DFT results

C (space group Fd3̄m), substitutional gallium impurity; r2SCAN meta-GGA (remark: this charge state isn't settled); r_min(Ga–C), charge state q = +1: 1.77 Å; Ga off-site displacement, q = +1: 0.03 Å